{"compound": "the aqueous equilibrium [TiO(H2O)5]²⁺ + C2H8O7P2 ⇌ [Ti(C2H7O7P2)(OH)(H2O)3]²⁺ + 2 H2O", "system": "ligand, in any protonation state: 1-hydroxyethane-1,1-diphosphonate", "method": "LC-ωPBE-D3(BJ)/SMD//B3LYP-D4 with no outer waters", "remark": "not checked against measurements, and ωB97M-V/SMD's mean absolute error on binding constants is 8.1 log units", "log10 equilibrium constant (25 °C)": 4.6}
{"compound": "InGaZnO4 in the amorphous phase", "system": "Ga atom (neighbours O at 1.80, 1.87, 1.87 and 1.90 Å; nearest metal In at 3.03 Å; 4.41 Å from the defect) at an O vacancy (charge +1; the missing O was bonded to 2 Ga and 1 Zn; nearest metals Ga at 1.1 Å, Zn at 2.1 Å, Ga at 2.8 Å, Ga at 3.0 Å and Ga at 3.2 Å)", "method": "r²SCAN", "remark": "a learned potential made the glass; this form is never the stable one in HSE06", "atomic s spin population ρs in the PAW sphere [electrons]": 0.003, "p spin population ρp inside the atom's PAW sphere [electrons]": 0.003, "spin-up minus spin-down d occupation in the atom's PAW sphere [electrons]": 0.001}
{"compound": "gas-phase dissociative ionization e⁻ + MgCl(OSiMe3) → Mg(OSiMe3)⁺ (rearranged) + Cl + 2 e⁻", "method": "ωB97M-V//ωB97X-D3(BJ)", "remark": "not checked against measurements", "0 K thermochemical limit for the reaction [eV]": 11.80}
{"compound": "hexagonal CdS", "system": "interstitial Ru atom (Ru_i)", "method": "r2SCAN+rVV10 with HSE06 band edges", "remark": "a lower state may be missing", "lower end of the stable charge-state range [e]": 0.00}
{"compound": "the reaction CHNH2* → CNH2* + H* on Si-terminated MnP-type RhSi(011) (axes b < a < c)", "method": "harmonic transition-state theory on r2SCAN+rVV10//rev-vdW-DF2", "remark": "the same calculation in rev-vdW-DF2 missed its lab check on barriers", "log10 of the forward rate coefficient in s⁻¹ at 200 °C": -2.7, "log10 of the forward rate coefficient in s⁻¹ at 300 °C": 0.0, "log10 of the forward rate coefficient in s⁻¹ at 400 °C": 1.9, "log10 of the reverse rate constant in s⁻¹ at 300 °C, per site at unit coverages": 4.3}
{"compound": "the coincidence interface of Cu(111) with Ti(0001)", "system": "matched at 4:3 surface cells, rotated by 30°, Ti strained by -0.6% and -0.6%", "method": "RPBE", "remark": "not checked against measurements; an idealized interface", "energy per unit area to cleave the Cu just behind its interfacial layer [J/m2]": 2.06}
{"compound": "amorphous SiO2 with 4.1 OH per nm²", "system": "reaction O-H* + Hf(MeCp)2Me2 → O-Hf(MeCp)2Me* + CH4 (Hf(MeCp)2Me2 = dimethylbis(methylcyclopentadienyl)hafnium) at a full inhibitor layer of bis(dimethylamino)dimethylsilane (bound by SiMe2(NMe2)2 + H* → SiC4H12N* + C2H7N; 2.1 per nm²), less one molecule per cell,, 1.45 nm² cell, gas at 10 Pa", "method": "transition-state theory on HSE06-D3(BJ)//r2SCAN+rVV10", "remark": "not checked against measurements; one patch of a glass that a learned potential made; the reference layer relaxed to a lower form; the slab has a lower form; with estimated vibrations", "Arrhenius parameter Ea for the rate constant from the adsorbed state at 250 °C [eV]": 0.89, "log10 of the first-order rate constant for reaction of the adsorbed species, in s⁻¹, at 250 °C": 3.4, "log10 of the back-reaction rate constant in s⁻¹ at 250 °C": -8.7, "log10 of the reaction probability at 250 °C": -6.3}
{"compound": "the Σ59 (553)[1-10] symmetric tilt grain boundary in bcc Mo", "method": "LAK + Landauer transport", "remark": "the same calculation in r2SCAN missed its lab check", "Sharvin-corrected specific resistance [fΩ m²]": 1.01, "mean probability of electron backscattering at the interface [%]": 53.8, "areal Landauer conductance [×10¹⁵ S/m²]": 0.5339}
{"compound": "atomic H adsorbed on Si(110), with one H on each top Si atom", "system": "coverage 0.80 per nm²", "method": "r2SCAN+rVV10", "remark": "at best metastable, as a reacted form is lower in r2SCAN+rVV10; a bond of the surface opens", "E_def(surface) [eV]": 2.29, "interaction energy between the deformed adsorbate and the deformed surface [eV]": -3.24, "nonlocal dispersion contribution to the adsorption energy [eV]": 0.00, "change in zero-point energy upon adsorption [eV]": 0.21, "highest harmonic wavenumber of the adsorbate [cm^-1]": 2113}
{"compound": "zinc-blende GaAs", "space_group": "F-43m, no. 216", "system": "interstitial N atom (N_i), charge 0, spin 1/2, about C2v symmetry, nucleus: As with 4 Ga at 2.47 to 2.56 Å, 3.88 Å from the atom with the most spin, mean of 2 alike", "method": "PBEsol on HSE06 geometries", "quadrupole coupling constant e²qQ/h of ⁷⁵As [MHz]": 9.86, "integrated spin magnetization in the atom's Voronoi volume [electrons]": 0.012}
{"compound": "the gas-phase dissociation Rh(CO)(PF3) → Rh(PF3) + CO", "method": "ωB97M-V//ωB97X-D3(BJ)", "remark": "not checked against measurements", "bond cleavage energy at 0 K [eV]": 1.21}
{"compound": "an isolated pair of neutral Xe and Ba atoms", "system": "lowest electronic state found, relative to the separate atoms", "method": "scalar-relativistic ωB97M-V", "remark": "not checked against measurements", "V(r = 1.4 Å) [eV]": 96.21, "V(r = 1.5 Å) [eV]": 71.54, "V(r = 1.6 Å) [eV]": 53.40, "V(r = 1.8 Å) [eV]": 28.60, "V(r = 2 Å) [eV]": 15.44, "V(r = 2.2 Å) [eV]": 8.378}